Simulation summary

compound  symmetry  system  functional  remark  surface energy [J/m2]
ScPdNiGa (110) surface  No. 216  thickness t = 8.7 Å  HSE  doubtful: it includes the strain energy of another functional's geometry  1.3
BaTa2O6 (barium metatantalate)  No. 162  (10-11) face, thickness t = 10.7 Å  r²SCAN  -  0.7
MgHf2S4 (001) surface  No. 12  thickness t = 5.5 Å  r²SCAN  -  1.7
BaIn2Te4 (100) surface  No. 97  thickness t = 8.5 Å  LDA  doubtful: it includes the strain energy of another functional's geometry  0.3
Ag5Cu3  R3m  (11-20) surface, 7.0 Å film  EAM (force field)  -  1.1
Cd2GeSe4 (101) surface  No. 121  thickness t = 5.2 Å  GGA-PBEsol  -  0.3
BaPdZnAl (11-20) surface  No. 160  thickness t = 6.5 Å  r²SCAN  -  0.8
HfZr4Zn5 (110) surface  No. 123  thickness t = 9.3 Å  SOGGA  doubtful: it includes the strain energy of another functional's geometry  2.0
Hf2NbMoC4 (11-20) surface  No. 160  thickness t = 6.4 Å  r2SCAN+D3(BJ)+SOC  doubtful: it includes the strain energy of another functional's geometry  3.6
TiGeO4 (100) surface  No. 12  thickness t = 4.7 Å  MACE-MPA-0 (machine-learned potential)  -  1.1
Ca2PbBr6 (10-10) surface  No. 162  thickness t = 12.6 Å  r²SCAN  -  0.4
CdZnO2 (100) surface  No. 33  thickness t = 5.9 Å  r²SCAN  -  0.9